Computed values

r²SCAN+rVV10 predicts that La-doped, O-deficient tetragonal Hf0.75Zr0.25O2 (P42/nmc) with La on 6.25% of cation sites and compensating vacancies on 1.56% of O sites (cell and ions relaxed to zero stress, single Hf23Zr7La2O63 SQS cell) (remark: the tetragonal cell is distorted, and is tetragonal only on average; the cell is held, and may deform if free; the atoms moved further after the cell was relaxed, which leaves some stress) has an effective polar phonon frequency of 195 cm-1.